Simulation summary

## Ca-Zn-Al compound CaZn2Al2 (space group I4/mmm), (1 0 0) surface plane, film 8.2 angstroms in thickness
LDA results
remark: doubtful: it includes the strain energy of another functional's geometry
surface energy σ: 1.24 J m⁻²

## BaCu2Se2 (space group P-3m1), (11-20) surface, 4.2 Å film
PBEsol+D3 results
valence band maximum below the vacuum level: 3.41 eV